Task: estimate the PBEsol result for the band of the Si-O stretch of OH bonded to Si (2 modes per cell) at the reacting site before the step O-H* + HfCl4 → O-HfCl3* + HCl on α-quartz SiO2(0001) with a geminal silanol density of 9.7 nm⁻² (1.4 nm² supercell) (remark: not checked against measurements).
Answer: out-of-plane IR intensity per cell 98 km/mol

Task: estimate the rev-vdW-DF2 result for the band of the O-H stretch of weakly hydrogen-bonded OH bonded to two Al (one mode per cell) at the reacting site after the step O-H* + MoOCl4 → O-MoOCl3* + HCl on OH-terminated α-Al2O3(0001) with 15.3 bridging OH nm⁻² (1.4 nm² supercell) (remark: not checked against measurements; the product may have lower forms).
Answer: out-of-plane IR intensity per cell 10 km/mol

Task: estimate the PBEsol result for the band of the Hf-O stretch of O bonded to Hf and Si (mixed with the antisymmetric Hf-O stretch of O bonded to three Hf and Si; Si-O stretch of O bonded to three Hf and Si; one mode per cell) at the reacting site after the step O-H* + Si(nPr)Cl3 → O-Si(nPr)Cl2* + HCl on hydroxyl-terminated monoclinic HfO2(-111) with 2.3 terminal and 2.3 bridged OH per nm² (1.3 nm² supercell) (remark: not checked against measurements; the product may have lower forms; rough, from few k-points).
Answer: in-plane infrared intensity Ix + Iy per cell 110 km/mol

Q: What does PBEsol give for the band of the rock of CH3 bonded to O (4 modes per cell) at the reacting site after the step N-H* + Si(nPr)(OMe)3 → N-Si(nPr)(OMe)2* + MeOH on β-Si3N4(0001) with surface densities of 6.0 nm⁻² for NH2 and 6.0 nm⁻² for NH (1.5 nm² supercell) (remark: not checked against measurements; the product may have lower forms; rough, from few k-points)?
A: The in-plane infrared intensity Ix + Iy per cell is 120 km/mol.

Task: estimate the r2SCAN+rVV10 result for the band of the bend of SnH bonded to three Si (2 modes per cell) at the reacting site after the step GeH4(g) → GeH3* + H* (at the two atoms of one dimer (bare Si and bare Sn)) on pristine Si(001)(2×1) (2.4 nm² supercell) (remark: not checked against measurements; the product may have lower forms).
Answer: out-of-plane IR intensity per cell 0.6 km/mol

Task: estimate the rev-vdW-DF2 result for the band of the symmetric C-H stretch of CH3 bonded to Si (3 modes per cell) at the reacting site after the step O-H* + SiMe3(NMe2) → O-SiMe3* + HNMe2 on hydroxyl-terminated bixbyite Y2O3(111) with 3.1 bridging OH groups per square nanometer (1.9 nm² supercell) (remark: not checked against measurements; the product may have lower forms).
Answer: out-of-plane IR intensity per cell 4.2 km/mol

Q: What does PBEsol give for the band of the In-O stretch of OH bonded to Ga and In (mixed with the skeletal bend at OH bonded to Ga and In; skeletal bend at Mo bonded to Cl and four O; one mode per cell) at the reacting site before the step O-H* + O-MoO2Cl* → (O)2MoO2* + HCl (earlier: MoO2Cl2 binds at O-H and loses Cl as HCl) on amorphous InGaZnO4 with 6.9 OH per nm² (1.2 nm² cell) (remark: not checked against measurements; one small patch, and a learned potential made the glass; less sure, as it couples to atoms that were held)?
A: The out-of-plane IR intensity per cell is 10 km/mol.

Q: What does r2SCAN+rVV10 give for the band of the twist of NH2 bonded to two Ir (the higher in wavenumber of 2 such; one mode per cell) at the reacting site after the step N2H4 → NH2* + NH2* (N2H4 dissociates at its N-N bond) on Ir(111) (clean) (1.0 nm² supercell) (remark: not checked against measurements; the product may have lower forms)?
A: The out-of-plane IR intensity per cell is 0.0 km/mol.